GaN (gallium(III) nitride), As-vacancy pair (As_N–V_N), spin magnetic moments of 0 and 1 μB in charge states +3 and +2, respectively, metastable in charge state +2 by r²SCAN (remark: one charge is never the lowest (negative U); one charge would lose its carrier to a band; such barriers missed their lab check, and real ones can be far lower) => classical barrier to electron trapping by the defect in charge state +3, from configuration-coordinate curves 0.81 eV, Marcus electron-capture barrier, q = +3 0.87 eV, ΔEb for hole capture, q = +2 (classical, from potential energy curves along the configuration coordinate) 0.23 eV, Marcus barrier for hole capture in charge state +2 0.22 eV
In-Ga-Zn oxide (amorphous, 10:1:1 metal atomic ratio), O atom (bonded to 3 In and 1 Zn; 2.88 Å from the defect) at an O vacancy holding one H (charge +1; as H on metal; the missing O was bonded to 3 In and 1 Zn; nearest metals In at 2.2 Å, In at 2.3 Å, Zn at 2.7 Å, In at 2.7 Å and Zn at 3.6 Å) by HSE06 on r2SCAN geometries (remark: such values missed their lab check; a learned potential made the glass) => C_Q(¹⁷O) 3.20 MHz
GaN (wurtzite), Ca content 12.5% and Ge content 12.5% of cation sites, cell and ions relaxed to zero stress, single Ga36Ca6Ge6N48 SQS cell by PBEsol (remark: not checked against measurements) => a lattice parameter 3.251 Å, cell parameter c 5.250 Å
monoclinic hafnium dioxide, Ba-H pair (Ba_Hf–H_i), charge 0, spin 1/2, about C1 symmetry, nucleus: Hf with 7 O at 1.98 to 2.35 Å, 2.28 Å from the atom with the most spin by r2SCAN on HSE06 geometries (remark: this charge is never the stable one; the isotropic part lacks core polarization) => A_iso(¹⁷⁷Hf) -18.8 MHz, dipolar ¹⁷⁷Hf hyperfine coupling constant T (A∥ = a_iso + 2T) -0.56 MHz
the gas-phase ion-pair formation e⁻ + Ru(NMe2)3 → Ru(NMe2)2⁻ + NMe2⁺ (rearranged) + e⁻ by ωB97M-V//ωB97X-D3(BJ) (remark: not checked against measurements; far from the other functionals; a ground state's spin is unsure) => minimum energy thermochemically required for the reaction at 0 K 7.73 eV
O interstitial near the SiO2/4H-SiC(11-20) interface, d = 1.0 Å from interface 2 into a-SiO2, bonding: 2 Si (q = +2), 2 Si (q = -2) by TASK (remark: one site in one model; includes a wider rearrangement of the stack; the defect moves or rebonds away from this site; its depth differs with its charge; the same calculation in HSE06 missed its lab check) => effective Hubbard correlation energy U of the defect at charge +1 1.09 eV
diffusion of hafnium in bulk copper by PBEsol (remark: the same calculation in r2SCAN missed its lab check) => Qd, including any defect formation 1.75 eV
cubic AlAs (aluminium arsenide) in #216, compressed along the [111] axis, cell otherwise free to relax by r²SCAN => compressive Cauchy stress at a compressive strain of 12% 16.7 GPa, compressive Cauchy stress at a compressive strain of 14% 19.3 GPa, compressive Cauchy stress at a compressive strain of 16% 21.6 GPa, compressive Cauchy stress at a compressive strain of 18% 23.7 GPa
θ-Al2O3 in C2/m, vacancy of Al next to interstitial H, charge -1, spin 1/2, on the Al site with 4 O at a mean 1.77 Å, about Cs symmetry, nucleus: O with 2 Al at 1.89 to 1.90 Å, with the most spin by r2SCAN on HSE06 geometries => e²qQ/h for ¹⁷O -14.6 MHz, Voronoi spin population of the atom 0.852 electrons
Pca2₁ Hf0.75Zr0.25O2 with 6.25% Sr on cation sites, compensated by vacancies on 3.12% of O sites, σ = 0, one Hf23Zr7Sr2O62 SQS supercell, coherent polarization reversal with polar/spacer layer exchange by PBEsol (remark: the same calculation in r2SCAN+rVV10 missed its lab check; real films switch at far lower fields) => intrinsic coercive field from the maximum slope of the switching path, forward 6.0 MV/cm, intrinsic coercive field from the maximum slope of the switching path, backward 2.4 MV/cm
isolated Sn adatom at a close-packed step edge of Mo(110) by RPBE (remark: the same calculation in r2SCAN+rVV10 missed its lab check on metal adatoms) => step-foot adsorption energy, E_ads = E(slab+atom) − E(slab) − E(atom) -4.476 eV
ZrF3–OSi(OH)3 molecule in water, initial state, bond at the dash not yet attacked by ωB97M-V/SMD//B3LYP-D4 => Zr-O Wiberg bond order (bond to the leaving group) 0.90, IAO charge on the central Zr atom 2.07 e, IAO charge q(O) of the leaving atom -0.92 e, HOMO energy -11.410 eV, lowest virtual orbital energy εL (possibly a diffuse state) 0.428 eV
one Si atom on a free-standing hexagonal BN monolayer with one N atom and its three nearest neighbours removed and the 6 atoms at the pore edge replaced by O by r2SCAN+rVV10 (remark: barely checked against measurements) => E(host) + E(free atom) − E(host + atom) at the lowest-energy site 0.59 eV, energy relative to an adatom on the pristine sheet, at its deepest site 0.16 eV
AlN (aluminium nitride), W dopant on an Al site, charge +2, spin 1/2, about Cs symmetry, nucleus: N with 1 W at 1.94 Å and 3 Al at 1.94 to 1.95 Å, 1.94 Å from the atom with the most spin by DD-PBE0 on HSE06 geometries => isotropic part of the nitrogen-14 hyperfine tensor -1.50 MHz, ¹⁴N dipolar HFCC A_dip (A∥ = A_iso + 2A_dip) 3.55 MHz, quadrupolar coupling constant CQ for nitrogen-14 -0.84 MHz, Voronoi spin population of the atom 0.067 electrons
4H-carborundum, Cl dopant on a C site next to a vanadium dopant on a Si site, on the quasi-cubic site of C and the quasi-cubic site of Si, net spin 3 μB at charge +1 and 2 μB at charge 0 by DD-r2SCAN (remark: the spin is unsure) => (0/+) level relative to the valence band maximum 2.87 eV, donor ionization energy (0/+) 0.63 eV
beta-trisilicon tetranitride in #176, P-P pair (P_Si–P_Si), μ_tot(q = +2) = 0 μB, μ_tot(q = +1) = 1 μB by HISS (remark: one charge is never the lowest (negative U); the pair isn't bound at some charges; this method missed its lab check) => (+/2+) level relative to the valence band maximum 4.09 eV, (+/2+) level's depth below the conduction band minimum 2.53 eV